Calculated properties

r²SCAN+rVV10 with HSE06 band edges predicts that a film of In₄Sn₃O₁₂(01-1) on ZrS₂(0001) has a valence band discontinuity ΔE_v (positive if higher in In₄Sn₃O₁₂) of -1.16 eV and a conduction band discontinuity ΔE_c (positive if higher in In₄Sn₃O₁₂) of -0.06 eV.
r²SCAN+rVV10 with HSE06 band edges gives P63/m Nb3Te4(10-10) on Pn-3m Cu2O(110) (remark: this method failed a lab check: a barrier's change between two metals on one substrate) an E_c − E_F at the interface of 0.56 eV and an E_F − E_v at the interface of 1.40 eV.
r²SCAN+rVV10 gives the interface between Pb(001) and HfSi₂(101) an ideal work of separation (W_sep) of 1.19 J/m^2, a min(W_sep, 2γ_metal) of 0.93 J/m^2, an angle of contact of 0 deg and an interface distance d_int of 2.17 Å.
r²SCAN with HSE06 band edges predicts that Al₂O₃ with a Tc₃Ir overlayer (remark: a learned potential made the glass; doubtful) has an E_F − E_v at the interface of 3.942 eV.